Computed values

revTPSS predicts that NaMgBi (P4/nmm) (remark: doubtful: the gap is so narrow that the bands may be inverted) has a reciprocal of the direction-averaged inverse hole effective mass of 0.310 m₀.